Q: What does ωB97M-V/SMD//B3LYP-D4 give for the aqueous oxidation of the Si-Sb bond of Si(OH)3-SbH2 (a cluster model of antimony-doped silicon) by peracetic acid (3 further explicit waters, etchant at 1 mol/L, one-step oxidation) (remark: this method missed its lab check)?
A: The Gibbs energy barrier at 25 °C (largest rise from the reactants or any minimum reached first) is 74.1 kJ/mol, the log10 of the Eyring rate per bond in s⁻¹ (25 °C, 1 mol/L of etchant) is -0.2 and the log10 of the second-order Eyring rate constant per bond in L mol⁻¹ s⁻¹ (25 °C, dilute limit) is -0.2.

Q: What does r2SCAN+rVV10 give for the reaction Al-O + HBr → Al-Br + H-O of one molecule with one Al-O bond in amorphous Al2SiO5 (at one 1.81 Å bond picked as typical, with the attacked Al bonded to 4 O, and the leaving O to 3 Al at angles of 110° and 115° to the bond, with the molecule beside it, before it reacts) (remark: a learned potential made the glass)?
A: The distance from the attacked Al to the leaving O is 1.82 Å, the distance from the attacked Al to the molecule's Br is 4.38 Å, the distance from the molecule's Br to the transferred H is 1.42 Å and the distance from the leaving O to the transferred H is 3.80 Å.

Q: What does B3LYP-D4/C-PCM give for Si–N bond rupture upon H3PO4 attack on the silicon nitride model compound SiF3-NHSiH3 in aqueous media (2 further explicit waters, etchant at 1 mol/L, associative path) (remark: this method missed its lab check; rough, as its top isn't a saddle; ωB97M-V's Si-N barriers are far below those from measured etch rates)?
A: The Gibbs energy rise at 25 °C (between the two points that set ωB97M-V's barrier) is 38.8 kJ/mol.

Q: What does RPBE + harmonic transition-state theory on rescaled r2SCAN geometries and vibrations give for one additional S atom incorporated in an amorphous WSi2 matrix (mean over cells, no tunneling) (remark: not checked against measurements; a most stable site has a host atom moved to another place, and a lower one may have been missed; for H in metallic glasses such barriers are mostly above the measured ones; a learned potential made the glass; may be off by several orders of magnitude)?
A: The log10 of the diffusivity in m²/s (25 °C) is -59.0, the log10 of the diffusivity in m²/s (100 °C) is -48.5 and the log10 of the diffusivity in m²/s (400 °C) is -29.9.

Q: What does r2SCAN give for a N atom occupying an O lattice site adjacent to a Hf atom occupying a La lattice site in hexagonal lanthanum oxide [P-3m1, trigonal] (in its lowest form at each charge) (remark: the supercell may bias an open shell's anisotropy; not checked against measurements)?
A: The slope of the formation energy with tensile biaxial strain in the (001) plane (charge +3, Fermi level at the valence band top) is 61 meV/%, the slope of the formation energy with tensile strain under uniaxial stress along [100] (charge +3, Fermi level at the valence band top, minimum over orientations) is -7 meV/% and the slope of the formation energy with tensile strain under uniaxial stress along [100] (charge +3, Fermi level at the valence band top, maximum over orientations) is 30 meV/%.

Q: What does PBEsol + Landauer transport give for the Cu-decorated bcc Mo Σ11(113)[1-10] symmetric tilt GB (substituting for Mo, 1.01 solute atoms per nm²) (remark: the same calculation in r2SCAN missed its lab check on pure metals' clean boundaries; may not be converged)?
A: The specific resistance added to the clean boundary's is 0.036 fΩ m², the specific resistance is 0.853 fΩ m², the mean electron reflection probability is 51.8 % and the Landauer conductance per area is 0.6075 ×10¹⁵ S/m².

Q: What does DD-PBE0 give for the fluorine-on-oxygen substitutional defect in InGaZnO4 (amorphous, 3 K/ps cooling) (at an O site originally bonded to Zn at 2.02 Å, In at 2.07 Å, Zn at 2.10 Å, In at 2.12 Å) (remark: a learned potential made the glass; not checked against measurements; one site in one model; includes a lasting rearrangement of the glass)?
A: The Fermi level, counted upwards from the conduction band minimum, at which the ion takes two electrons and parts into a neutral O vacancy and a distant ion (charge +1) is 0.28 eV.

Q: What does HSE06 give for In migration by the interstitial mechanism in α-quartz GeO2 [P3121] (path: the lowest for long-range travel along one line, charge +3) (remark: an unconfirmed saddle; not checked against measurements)?
A: The migration barrier is 0.39 eV.